Calculated properties

r2SCAN-D4//PBE0-D3(BJ) gives the gas-phase reaction CH3CH2C(O)CHCHCCH → CHCCHCHCO + C2H5 an enthalpy of reaction at 298 K of 274.7 kJ mol⁻¹. rev-vdW-DF2 predicts that the reaction Ru(C2H5)Cl(CO)3* + H* → RuCl(CO)3* + C2H6* on Ru(0001) (remark: this method puts whole depositions too far uphill; a ligand is bound by another atom than usual) has a reaction energy for separately adsorbed reactants and products of -0.39 eV.